Computed values

With HSE06, we obtain for the (112̄0) CdBeSSe surface (P3m1) (t_film = 9.5 Å) an electron affinity of 3.23 eV.
Calculations on the (11-20) surface of InGa4N2As3 (R3m) (3.7 Å film) with N12 yield an electron affinity of 3.29 eV.